First-principles data

Task: estimate the DFT (PBEsol) result for Zr2InC (space group R3m, rhombohedral) (remark: without LO-TO splitting).
Answer: top optical phonon 585 cm-1

Q: What does PET-OMat-S (machine-learned potential) give for Ta4CN (space group C2/m, monoclinic) (remark: without LO-TO splitting)?
A: The top optical phonon is 646 cm-1.

Q: What does DFT (PBEsol) give for Cu2InScSe3S (space group P1, triclinic) (on the lattice of Cu2InAlSe3S) (remark: without LO-TO splitting)?
A: The top optical phonon is 374 cm-1.

Task: estimate the hybrid DFT (HSE06) result for chalcopyrite AgAlSe2 (space group I-42d) (-1% uniaxial strain along [001]) (remark: without LO-TO splitting).
Answer: top optical phonon 365 cm-1

Task: estimate the MACE-MPA-0+D3(BJ) (machine-learned potential) result for HfSn2S6 (space group R-3, rhombohedral) (remark: without LO-TO splitting).
Answer: top optical phonon 333 cm-1

Q: What does DFT (r2SCAN) give for AlInN2 (space group Pmc2_1, orthorhombic) (remark: without LO-TO splitting)?
A: The top optical phonon is 728 cm-1.

Task: estimate the EAM (force field) result for Zr2Co2Ni (space group Immm) (remark: without LO-TO splitting).
Answer: top optical phonon 324 cm-1

Q: What does DFT (PBEsol) give for CsCl-type RhAl (-3% biaxial strain in the (110) plane, other dimensions held) (remark: without LO-TO splitting)?
A: The top optical phonon is 352 cm-1.